| crystal | case | method | remark | result |
|---|---|---|---|---|
| Cu2O(100) with 5.6 bridging OH per nm² (a model of copper's native oxide) | inhibitor layer of acetylacetone (enol) (bound by Hacac + OH* → C5H7O2* + H2O), 1.43 nm² cell | r²SCAN+rVV10 | this method missed its lab check on layers' densities and losses | reaction energy per added molecule (from 0 to 0.7 per nm²) -0.29 eV; reaction energy per added molecule (from 0.7 to 1.4 per nm²) -0.34 eV; reaction energy per added molecule (from 1.4 to 2.1 per nm²) -0.37 eV; reaction energy per added molecule (from 2.1 to 2.8 per nm²) -0.40 eV; reaction energy per added molecule (from 2.8 to 3.5 per nm²) 1.04 eV |
| bare W(110) | inhibitor layer of butylphosphonic acid (bound by BuPO3H2 → PC4H10O3* + ½ H2), 1.48 nm² cell | r²SCAN+rVV10 | this method missed its lab check on layers' densities and losses | reaction energy per added molecule (from 4 to 4.7 per nm²) -2.67 eV |
| bare TiN(100) | ordered monolayer of the phosphonic acid C10H6F17O3P (R-PO(OH)2 → RPO3* + H2, R = 1H,1H,2H,2H-perfluorodecyl) | r²SCAN+rVV10 on rev-vdW-DF2 geometries | not checked against measurements; a small difference, which magnifies errors | reaction energy per added molecule (on going from 2.80 to 3.20 per nm², negative if favourable) -4.3 eV; reaction energy per added molecule (on going from 3.20 to 3.74 per nm², negative if favourable) -3.9 eV |
| pristine (0001) facet of Ru | ordered monolayer of the thiol C8H18S (R-SH → RS* + ½ H2, R = octyl) | r²SCAN+rVV10 on rev-vdW-DF2 geometries | not checked against measurements; a small difference, which magnifies errors | reaction energy per added molecule (on going from 3.97 to 4.54 per nm², negative if favourable) -2.7 eV; reaction energy per added molecule (on going from 4.54 to 5.29 per nm², negative if favourable) -2.7 eV |